Q: What does rev-vdW-DF2 give for an ordered monolayer of the thiol C8H18S (R-SH → RS* + ½ H2, R = octyl) on bare CoSi2(111), ending in a Si-Co-Si trilayer (areal density 4.1 nm⁻², 2-molecule supercell) (remark: this kind of calculation missed its lab check; such tilts were far too large)?
A: The mean tilt of the tails from the surface normal is 41 degrees.

Q: What does rev-vdW-DF2 give for an ordered monolayer of the carboxylic acid C5H10O2 (R-COOH → RCOO* + H*, R = butyl, H* on a surface anion) on unpassivated (110) face of rutile-structured SnO2 (areal density 4.66 nm⁻², 2-molecule supercell) (remark: this kind of calculation missed its lab check; sensitive to the slab's thickness; such tilts were far too large; not every molecule is bonded to the surface; protons moved, so the layer isn't quite the equation's product)?
A: The mean tilt of the tails from the surface normal is 46 degrees.

Task: estimate the rev-vdW-DF2 result for an ordered monolayer of the thiol C4H10S (R-SH → RS* + H*, R = butyl, H* on a surface anion) on hexagonal La2O3, clean (0001) surface (areal density 4.99 nm⁻², 2-molecule supercell) (remark: this kind of calculation missed its lab check; such tilts were far too large; includes a rearrangement of the surface).
Answer: mean tilt of the tails from the surface normal 13 degrees

Q: What does rev-vdW-DF2 give for an ordered monolayer of the silanetriol C10H7F17O3Si (O-H* + R-Si(OH)3 → O-Si(OH)2R* + H2O, R = 1H,1H,2H,2H-perfluorodecyl) on Si(111), with one OH on each top Si atom (areal density 2.23 nm⁻², 2-molecule supercell) (remark: this kind of calculation missed its lab check; such tilts were far too large; the silanes aren't cross-linked)?
A: The mean tilt of the tails from the surface normal is 54.5 degrees.

Q: What does rev-vdW-DF2 give for an ordered monolayer of the phosphonic acid C6H7O3P (R-PO(OH)2 → RPO3* + H2, R = phenyl) on bare Ir(111) (5.24 molecules per nm², 2 per cell) (remark: this kind of calculation missed its lab check; such tilts were far too large)?
A: The mean tilt of the tails from the surface normal is 1 degrees.

Task: estimate the rev-vdW-DF2 result for an ordered monolayer of the alcohol C12H26O (R-OH → RO* + ½ H2, R = dodecyl) on pristine RuAl(110) (areal density 3.19 nm⁻², 2-molecule supercell) (remark: this kind of calculation missed its lab check; r2SCAN+rVV10's magnetism here may be an artefact; such tilts were far too large).
Answer: mean tilt of the tails from the surface normal 55.5 degrees